[DD-PBE0 on HSE06 geometries] zinc-blende GaP, Au atom occupying a Ga lattice site (Au(Ga)), charge -1, spin 1/2, about Cs symmetry, nucleus: Ga with 4 P at 2.35 to 2.38 Å, 5.87 Å from the atom with the most spin, mean of 2 alike (remark: the isotropic part lacks core polarization): A_iso(⁶⁹Ga) = 34.6 MHz, b(⁶⁹Ga) (axial hf term, A∥ = a + 2b) = 5.42 MHz
[r²SCAN on HSE06 geometries] beta-Ga2O3 (C2/m), Be on Ga's site, charge 0, spin 1/2, on the Ga site with 4 O at a mean 1.84 Å, about Cs symmetry, nucleus: Ga with 4 O at 1.82 to 1.86 Å, 3.24 Å from the atom with the most spin (remark: the isotropic part lacks core polarization; in a test radical the isotropic part was over 25% off the all-electron value): A_iso(⁶⁹Ga) = -2.32 MHz, b(⁶⁹Ga) (axial hf term, A∥ = a + 2b) = 0.48 MHz
[r²SCAN on HSE06 geometries] wurtzite GaN (P63mc), Ir on Ga's site, charge -1, spin 3/2, about C3v symmetry, nucleus: Ga with 4 N at 1.90 to 1.97 Å, 3.15 Å from the atom with the most spin, mean of 3 alike (remark: the isotropic part lacks core polarization; in a test radical the isotropic part was over 25% off the all-electron value): A_iso(⁶⁹Ga) = 13.3 MHz, b(⁶⁹Ga) (axial hf term, A∥ = a + 2b) = -0.85 MHz
[r²SCAN on HSE06 geometries] zinc-blende GaAs (F-43m), B on Ga's site next to O on As's site, charge 0, spin 1/2, about C3v symmetry, nucleus: Ga with 4 As at 2.45 to 2.47 Å, 3.61 Å from the atom with the most spin, mean of 3 alike (remark: this charge is never the stable one; the isotropic part lacks core polarization; in a test radical the isotropic part was over 25% off the all-electron value): A_iso(⁶⁹Ga) = 299 MHz, b(⁶⁹Ga) (axial hf term, A∥ = a + 2b) = 8.89 MHz